| compound | case | functional | remark | Ns↑ − Ns↓ in the atom's PAW sphere [electrons] | p component of the local spin magnetization in the PAW sphere [electrons] |
|---|---|---|---|---|---|
| amorphous InGaZnO4 | O atom (neighbours Ga at 1.84 Å (which has 4 O), Ga at 1.97 Å (5 O), In at 2.28 Å (5 O), In at 2.45 Å (6 O); 2.19 Å from the defect) at an O vacancy (charge +1; the missing O was bonded to 1 In, 1 Ga and 1 Zn; nearest metals In at 1.9 Å, Zn at 2.1 Å, Ga at 2.3 Å, In at 3.0 Å and In at 3.4 Å) | r²SCAN | a learned potential made the glass; it may ionize in a larger cell; this form is never the stable one in HSE06 | 0.012 | 0.062 |